Computed values

With HSE06, we obtain for Li on Zn's site next to Si on Ga's site in InGaZnO4 (space group P2/m) (with its cations ordered, net spin 1 μB at charge +1 and 0 μB at charge 0) a transition level above valence band (+1/0) of 0.42 eV and a transition level below conduction band (+1/0) of 2.60 eV. With r2SCAN on r2SCAN+rVV10 geometries, we obtain for an O atom (in C4H10GaO3; bonded to 2 O) of the adsorbed product of the step O-GaEt2* + O3 → O-GaEt(CH2CH2-OOOH)* (earlier: GaEt3 binds at O-H and loses Et as C2H6) on (101)-oriented α-cristobalite SiO2 with a single-silanol surface concentration of 4.9 × 10¹⁴ cm⁻² (areal coverage of 0.61 per square nanometer) (remark: the product may have lower forms; less sure, as electrons probably drifted into a level that the hole pulls down) a Bader charge of O (with the core hole, counting its charge) of -0.03 e and an adsorbate's gain of Bader electrons with the core hole (which overstates the charge transfer) of 0.08. With r2SCAN, we obtain for an In atom (with a share of the trapped electrons; neighbours O at 2.12, 2.12, 2.23 and 2.23 Å; nearest metal In at 2.88 Å; 3.61 Å from the defect) at an O vacancy (charge 0; the missing O was bonded to 3 In; nearest metals In at 2.1 Å, In at 2.2 Å, In at 2.8 Å, In at 3.6 Å and In at 3.6 Å) in amorphous InGaZnO_x (In/Ga/Zn molar ratio 10/1/1) (remark: not checked against measurements; a learned potential made the glass; it may ionize in a larger cell; includes a lasting rearrangement of the glass; with the core hole its sign may differ) an initial-state In 1s binding-energy shift (relative to its element's mean in the defect-free film) of 0.53 eV and an initial-state In 1s binding-energy shift (relative to the same atom without the defect) of 0.68 eV. With RPBE on rescaled rev-vdW-DF2 geometries, we obtain for Zr-doped Mo(111) (one substitutional Zr in the topmost layer) (remark: the same calculation in rev-vdW-DF2 missed its lab check on pure metals) a substitution energy (Zr taken from solid Zr, Mo returned to solid Mo) of -0.93 eV and a segregation energy (from the like site 5.2 Å deep, negative if this site is favored) of -1.05 eV. Calculations on a pair made of C substituting for O and Mg substituting for Ga (C(O)–Mg(Ga)) in monoclinic Ga2O3 (charge 0, spin 1/2, on the O site with 3 Ga at a mean 1.91 Å and the Ga site with 6 O at a mean 2.00 Å, about C1 symmetry, nucleus: O with 3 Ga at 1.82 to 2.00 Å, 2.74 Å from the atom with the most spin) with HSE06 yield an isotropic ¹⁷O hyperfine coupling a of -22.0 MHz, an axial ¹⁷O hyperfine coupling b (A∥ = a + 2b) of -4.50 MHz, a quadrupole coupling eQVzz/h of ¹⁷O of 4.68 MHz, a field-gradient asymmetry η of 0.84, a net spin on the atom (in its Voronoi cell) of 0.028 electrons and a net s spin on the atom (in its PAW sphere) of 0.003 electrons. Calculations on Cl interstitial migration in MoN (space group No. 62) (kick-out configuration with Cl in place of N at the energy minimum, transport along the fastest axis [010]) with r2SCAN+rVV10 + harmonic transition-state theory on rescaled r2SCAN geometries and vibrations (remark: not checked against measurements; the small cell strains the interstitial, raising its energy; the small cell strains the saddle, raising its energy; an unconverged hop may be higher; a lower path may have been missed; most of the impurity would be trapped at vacancies, so a measured diffusivity would be lower) yield a log10 of the diffusivity in m²/s (100 °C) of -74.7, a log10 of the diffusivity in m²/s (400 °C) of -44.5, a log10 of the diffusivity in m²/s (800 °C) of -30.5, an activation energy of diffusion (Arrhenius slope at 400 °C) of 5.02 eV and a log10 of the diffusion prefactor D0 in m²/s (400 °C) of -6.9. Calculations on a Ru atom (in O3Ru; bonded to 3 O, and to Ir of the surface) of the adsorbed product of the step RuO4 → RuO3* + O* on clean Ir(111) (areal coverage of 0.98 per square nanometer) with r2SCAN on r2SCAN+rVV10 geometries (remark: the product may have lower forms) yield a Bader charge of Ru (ground state) of 1.48 e, a Bader charge of Ru (with the core hole, counting its charge) of 1.05 e and an adsorbate's gain of Bader electrons with the core hole (which overstates the charge transfer) of 1.14. Calculations on the recoil ejection of HfCl from the surface of amorphous HfO2 surface with 6.7 nm⁻² OH, modified by OH→Cl replacement at 5.0 nm⁻² (kick away from the surface along its normal, on HfCl as a whole, 3 Hf-O and 2 Hf-Cl anchoring bonds, Hf 2.36 Å below the topmost atom, 1.19 nm² cell, 0 K) with r2SCAN (remark: a learned potential made the glass) yield a mean Bader charge of the O bonded to it (before the kick) of -1.28 e. Calculations on a C dangling bond (backed by three Si, a C adatom over a second-layer C) with added F near the interface of SiO2 on the polar faces of 4H-SiC (model 2) (a-SiO2, 0.4 Å from interface 1 with the Si-terminated (0001) face of 4H-SiC) with r2SCAN (remark: one site in one model; the site was built around H, so may be tight; a lower structure may be missing; not checked against measurements) yield a passivation reaction energy (negative if exothermic) exchanging atoms with F2 molecules (Fermi level at mid-gap of 4H-SiC) of -3.19 eV and a passivation reaction energy (negative if exothermic) from HF, releasing 1/2 H2 (Fermi level at mid-gap of 4H-SiC) of -0.38 eV. Calculations on the reaction Si-O + HF → Si-F + H-O of one molecule with one Si-O bond in non-crystalline La2Si2O7 (products, typical 1.61 Å Si–O bond, attacked Si bonded to 4 O, the O that leaves bonded to 1 Si and 3 La at 94°, 96° and 145° to the bond) with r2SCAN+rVV10 (remark: a learned potential made the glass; other bonds change too; the attacked bond doesn't fully break) yield a distance from the attacked Si to the leaving O of 1.69 Å, a distance from the attacked Si to the molecule's F of 1.84 Å, a distance from the molecule's F to the transferred H of 1.93 Å and a distance from the leaving O to the transferred H of 1.01 Å. With r2SCAN+rVV10, we obtain for the etch step (*F)(*O)3ZnF → the surface without it + ZnF2(g) (ZnF2 leaving; once the site has reacted with 2 HF) on clean (10-10) face of ZnO in the wurtzite structure (1.34 nm² surface cell) (remark: not checked against measurements) a reaction energy (to the separated products) of 3.68 eV and a desorption energy of the gaseous product of 1.93 eV. Calculations on an O atom (bonded to 2 In and 2 Zn; 2.54 Å from the defect) at an O vacancy with one H 3.4 Å away (charge -1; as H on metal; the missing O was bonded to 3 In and 1 Zn; the metals nearest to the vacant site are In at 1.7 Å, In at 2.0 Å, In at 2.4 Å, In at 2.5 Å and Zn at 3.7 Å) in amorphous In-Zn oxide (In:Zn = 5:1) with r2SCAN (remark: such values missed their lab check; a learned potential made the glass; the structure isn't a minimum in HSE06; it may ionize in a larger cell; metals trap two of the electrons, and in HSE06 such forms are almost never as stable as charge +1) yield a quadrupole coupling C_Q of ¹⁷O of -1.81 MHz and a field-gradient asymmetry η of 0.75. With HSE06 ΔSCF, we obtain for an N atom (bonded to 1 Al at 1.81 Å and 3 Ga at 1.92 to 2.02 Å; 2.0 Å from the defect's centre; 1.5 Å into the Al0.25Ga0.75N from the interface at the metal face (0001) of Al0.25Ga0.75N) at a Ga dangling bond (backed by three N) (charge 0; spin moment 1 μB; 0.5 Å into the Al0.25Ga0.75N from the interface at the metal face (0001) of Al0.25Ga0.75N) in a stack of SiO2 on the polar faces of Al0.25Ga0.75N (remark: atoms' shifts narrowly missed their lab check; one small model of the interface; the mean of any spin-split line) a core-level N 1s binding-energy shift (relative to the same atom without the defect) of -0.16 eV. Calculations on a Ga atom (bonded to 5 O; to 4 O without the defect; 2.42 Å from the defect) at interstitial H (charge -1; as a hydroxyl; nearest metals Ga at 2.4 Å, In at 2.5 Å, In at 2.6 Å, Ga at 3.1 Å and In at 3.2 Å) in In-Ga-O in the amorphous phase (In:Ga at. ratio 1:1) with r2SCAN (remark: such values missed their lab check; a learned potential made the glass; metals trap two of the electrons, and in HSE06 such forms are almost never as stable as charge +1; includes a lasting rearrangement of the glass) yield a quadrupole coupling C_Q of ⁷¹Ga of -13.8 MHz and a field-gradient asymmetry η of 0.32. With r2SCAN+rVV10 on rev-vdW-DF2 geometries, we obtain for an ordered monolayer of the carboxylic acid C7H6O2 (R-COOH → RCOO* + H*, R = phenyl, H* on a surface anion) on clean rutile TiO2 (110) surface (remark: not checked against measurements; sensitive to the slab's thickness; a small difference, which magnifies errors; at one density or more, not every molecule is bonded to the surface; at one density or more, protons moved, so the layer isn't quite the equation's product) a reaction energy per added molecule (on going from 3.49 to 5.23 per nm², negative if favourable) of -1.3 eV. With DD-RSH-CAM, we obtain for interstitial Pd in In3AlAs4 (space group P-43m) (an ordered alloy) a distance from the Pd atom to its nearest neighbour, As (charge +1) of 2.46 Å and a distance from the Pd atom to its nearest neighbour, Al (charge 0) of 2.49 Å. Calculations on strontium- and tin-codoped wurtzite AlN, with 25% and 25% of cation sites occupied, respectively (stress-free, one Al24Sr12Sn12N48 SQS, homogeneous ferroelectric reversal along the path through the layered-hexagonal nonpolar reference) with r2SCAN+rVV10 yield a volume per cation site (at the transition state) of 26.58 Å³, a c/a ratio (at the transition state) of 1.249 and a calculated band gap (at the transition state) of 0.75 eV. Calculations on the Cr interstitial (Cr(i)) in Pb2ZrTiO6 (space group No. 160) with HSE06 (remark: a lower state may be missing; less sure for a partly filled d or f shell; a charge may not be stable; an unsure finite-size correction; the host's gap is unsure; this method missed its lab check) yield a transition level above valence band (+5/+4) of 0.02 eV and a transition level below conduction band (+5/+4) of 3.90 eV. With ωB97X-D3(BJ), we obtain for the oxidative addition CoCl2(g) + H2O(g) → CoH(OH)Cl2(g) (remark: a species has a lower, rearranged form) a Hirshfeld charge on the Co in the product of 0.33 e. With PW6B95-D3(BJ)//ωB97X-D3(BJ), we obtain for the reactant complex of the gas-phase abstraction Ru(acac)2(CO)2 + CH3 → Ru(CH3C(O)CHC(CH2)O)(acac)(CO)2 + CH4 (doublet; acac: acetylacetonate) (remark: not checked against measurements) an enthalpy at 298 K relative to the separated reactants of -6.5 kJ/mol. Calculations on a pair made of F substituting for O and Zr substituting for Y (F(O)–Zr(Y)) in cubic Y2O3 (space group No. 206) (charge 0, on the Y site with 6 O at 2.25 to 2.33 Å, atom: F with 3 Y at 2.25 to 2.38 Å and 2 O at 2.80 to 2.86 Å, part of the defect) with r2SCAN ΔSCF (remark: such values missed their lab check, which had only other elements) yield a core-level F 1s binding-energy shift (relative to F on O's site at charge +1) of -1.01 eV, an initial-state part of the F 1s shift (relative to F on O's site at charge +1) of -0.81 eV and a final-state (screening) part of the F 1s shift (relative to F on O's site at charge +1) of -0.20 eV. With r2SCAN on HSE06 geometries, we obtain for Os substituting for Ti (Os(Ti)) in tetragonal SrTiO3 (space group No. 140) (charge +3, spin 1/2, about C1 symmetry, nucleus: O with 1 Os at 1.87 Å, 1 Ti at 2.16 Å and 2 Sr at 2.81 to 2.82 Å, 1.87 Å from the atom with the most spin, mean of 2 alike) (remark: some of the distortion may be the host's own; in a test radical the isotropic part was over 25% off the all-electron value) an isotropic ¹⁷O hyperfine coupling a of -11.3 MHz and an axial ¹⁷O hyperfine coupling b (A∥ = a + 2b) of -16.2 MHz. Calculations on an O atom (bonded to 3 In; to 4 In without the defect; 3.20 Å from the defect) at an O vacancy holding two H (charge +2; as one H on metal and a hydroxyl; the missing O was bonded to 3 In; nearest metals In at 2.1 Å, In at 2.1 Å, In at 2.2 Å, In at 3.0 Å and In at 3.5 Å) in amorphous InGaZnO_x (In/Ga/Zn molar ratio 4/1/1) with LAK on r2SCAN geometries (remark: such values missed their lab check; a learned potential made the glass; the structure isn't a minimum in HSE06) yield a quadrupole coupling C_Q of ¹⁷O of 3.45 MHz. Calculations on the product complex of the gas-phase protolysis Ir(OH)2F4 + H2O → Ir(OH)3F3 + HF (quartet) with PW6B95-D3(BJ)//ωB97X-D3(BJ) (remark: not checked against measurements; strong spin-orbit coupling is left out) yield an enthalpy at 298 K relative to the separated reactants of -59.6 kJ/mol. Calculations on the second transition state in the aqueous oxidation of the Si-H bond of Si(SiH3)2(OH)-H (a cluster model of silicon) by H2O2 (3 further explicit waters, etchant at 1 mol/L, multistep oxidation; at this point: H-O forms, Si-H breaks, O-O breaks and H transfer) with B3LYP-D4/C-PCM yield a Si-H distance (bond to the leaving group) of 1.611 Å and a magnitude of the imaginary frequency of 587 cm-1. Calculations on Re-doped InGaZnO4 (R3m, 11.1% of Ga sites substituted, 1.4×10²¹ cm⁻³) (crystal with Ga and Zn in separate layers, periodic array of neutral dopants, at the undoped r2SCAN lattice, a competing form, site symmetry m) with r2SCAN (remark: not checked against measurements) yield an energy relative to the preferred form with site symmetry m of 0.10 eV, a mean nearest-neighbor distance of Re of 2.050 Å, a shortest nearest-neighbor distance of Re of 1.985 Å, a longest nearest-neighbor distance of Re of 2.103 Å, a displacement of Re from the lattice site of 0.19 Å and a magnetic moment per dopant of 3.93 μB. Calculations on Co substituting for Sn (Co(Sn)) in cassiterite (SnO2) (ground-state structure at each charge state q) with r2SCAN (remark: not checked against measurements) yield a transition level above valence band (0/-1) of 1.10 eV, a pressure coefficient of the transition level's height above the valence band (0/-1) of 42 meV/GPa and a pressure coefficient of the transition level's depth below the conduction band (0/-1) of 12 meV/GPa. With r2SCAN, we obtain for an O atom (bonded to 2 In and 1 Ga; 3.51 Å from the defect) at an O vacancy (charge +2; the missing O was bonded to 3 In; nearest metals In at 1.8 Å, In at 2.1 Å, In at 2.5 Å, In at 3.3 Å and Ga at 3.3 Å) in In-Ga-O in the amorphous phase (In:Ga at. ratio 2:1) (remark: not checked against measurements; a learned potential made the glass; includes a lasting rearrangement of the glass; without the cell's charged background, about 0.2 eV higher per unit of positive charge; with the core hole its sign may differ) an initial-state O 1s binding-energy shift (relative to its element's mean in the defect-free film) of -0.69 eV and an initial-state O 1s binding-energy shift (relative to the same atom without the defect) of -0.01 eV. With RPBE//rev-vdW-DF2, we obtain for Al(CH3CH(CH2)CH3)2(EtCp)* → Al(CH3CH(CH2)CH3)2* + EtCp* on the Al-terminated (10-11) surface of Ni2Al3 (remark: an adsorbate's ring lies on the surface, and has nearly left its metal; the top lies below the separated reactants or products) an activation barrier from the adsorbed reactant of -0.06 eV. With RPBE//r2SCAN+rVV10, we obtain for the etch step (*Ge)2(*GeH)GeCl + Cl(g) → (*Ge)2GeCl2 + *GeH• (Cl• breaking the Ge-Ge dimer bond) on Ge(100)-(2×1):H with one H on each dimer atom (1.28 nm² surface cell) (remark: r2SCAN+rVV10 missed its lab check on barriers; a barrierless path may exist; a lower path may exist; its electronic state is in doubt; semilocal DFT tends to lower or remove radicals' barriers; the etchant has already bound at the start; the saddle covers only part of the step; the saddle may be that of another motion) a reverse barrier of 0.14 eV. Calculations on cyclo[CH2CH2CH2CH2CH2]_ads → cyclo[CH2CH2CH2CH2CH]_ads + H_ads at the Si/Ti-terminated Ti5Si3(0001) surface with optB88-vdW//rev-vdW-DF2 (remark: the same calculation in rev-vdW-DF2 missed its lab check; the program warned about an electronic state) yield an activation barrier from the adsorbed reactant of 0.27 eV and an energy of the transition state relative to the gas-phase reactant of -0.36 eV. Calculations on an S atom (in CH3O3S, which has no bond to the surface; bonded to 3 O and C) of reacted MeSO3H (split into CH3O3S (with no bond to the surface) and H (on N)) on TiN(111) with a full NH adlayer extending the nitrogen sublattice (areal coverage of 1.08 per square nanometer) with RPBE ΔSCF on r2SCAN+rVV10 geometries (remark: not checked against measurements; an idealized termination; other products may be lower; the hole is probably overscreened in this small cell) yield a core-level S 2p3/2 binding-energy shift (relative to S bonded to 3 O and C in gaseous MeSO3H, after adding the adsorbate-free surface's work function) of -4.42 eV.